First-principles data

We ran transition-state theory on r²SCAN+rVV10 on the reaction Si-O + H2 → Si-H + H-O of one molecule with one Si-O bond in amorphous SiO2 structure of typical density obtained via bond-switching moves (a single typical 1.62 Å bond between the attacked Si (bound to 4 O) and the leaving O (bound to 2 Si, bond angle 127°)) (remark: not checked against measurements; the glass is a bond-switching model; no tunnelling or back reaction) and found that its log10 of the prefactor in s⁻¹ (including the zero-point term, 25 °C) is 10.5, its log10 of the rate constant in s⁻¹ (once the molecule is beside the bond, 400 °C) is -9.5, its log10 of the rate per bond in s⁻¹ (in equilibrium with the gas at 1 bar, 400 °C) is -14.1, its log10 of the prefactor in s⁻¹ (including the zero-point term, 400 °C) is 10.5, its log10 of the rate constant in s⁻¹ (once the molecule is beside the bond, 900 °C) is -1.1 and its log10 of the rate per bond in s⁻¹ (in equilibrium with the gas at 1 bar, 900 °C) is -5.3.

When the reaction Si-C + HBr → Si-Br + H-C of one molecule with one Si-C bond in hydrogenated amorphous silicon carbide (SiC:H) with 42% H (modelled as Si40C44H60) (at one 1.89 Å bond picked for a low product, with the attacked Si bonded to 4 C, and the leaving C to 1 H and 3 Si at angles of 84°, 113° and 116° to the bond) is calculated with transition-state theory on r²SCAN+rVV10 (remark: not checked against measurements; the glass is a bond-switching model; no tunnelling or back reaction), the log10 of the prefactor in s⁻¹ (including the zero-point term, 900 °C) is 13.0.